DFT results

crystal, system, functional, remark, quadrupole coupling C_Q of ¹⁷O [MHz]
amorphous phase of InGaZnO4 (3 K/ps quench), "O atom (bonded to 2 Ga and 1 Zn; 3.11 Å from the defect) at interstitial H (charge -1; as H on metal; nearest metals Zn at 1.7 Å, In at 1.8 Å, In at 2.8 Å, Ga at 3.3 Å and Zn at 3.5 Å)", LAK on r2SCAN geometries, such values missed their lab check; a learned potential made the glass; usually not the lowest form at this charge, 4.37